{"compound": "crystalline Mo3Ag on amorphous HfO2 with 7 O/nm² between them", "method": "r2SCAN", "remark": "a learned potential made the glass", "vacuum work function of the separated metal slab [eV]": 5.066, "ideal work of separation with unrelaxed surfaces [J/m^2]": 2.472}
{"compound": "interface between AlAu and a-HfO2", "method": "r2SCAN", "remark": "a learned potential made the glass", "vacuum work function of the separated metal slab [eV]": 4.348, "ideal work of separation with unrelaxed surfaces [J/m^2]": 1.904}
{"compound": "interface between crystalline Ta3ZrN4 and a-Al2O3, with 2 O/nm² at the interface", "method": "r2SCAN", "remark": "a learned potential made the glass", "vacuum work function of the separated metal slab [eV]": 5.677, "ideal work of separation with unrelaxed surfaces [J/m^2]": 2.121}
{"compound": "interface between crystalline TaWC2 and a-Al2O3, with 7 O/nm² at the interface", "method": "r2SCAN", "remark": "a learned potential made the glass", "vacuum work function of the separated metal slab [eV]": 5.281}
{"compound": "interface between PbPt and a-HfO2", "method": "r2SCAN", "remark": "a learned potential made the glass", "vacuum work function of the separated metal slab [eV]": 3.836, "ideal work of separation with unrelaxed surfaces [J/m^2]": 0.311}
{"compound": "interface between Os3Zn and a-Al2O3", "method": "r2SCAN", "remark": "a learned potential made the glass", "vacuum work function of the separated metal slab [eV]": 4.311, "ideal work of separation with unrelaxed surfaces [J/m^2]": 1.296}
{"compound": "interface between Fe3Mg and a-HfSiO4", "method": "r2SCAN", "remark": "a learned potential made the glass", "vacuum work function of the separated metal slab [eV]": 3.368, "ideal work of separation with unrelaxed surfaces [J/m^2]": 1.446}
{"compound": "crystalline NbTiC2 on amorphous Al2O3 with 7 O/nm² between them", "method": "r2SCAN", "remark": "a learned potential made the glass", "vacuum work function of the separated metal slab [eV]": 5.058}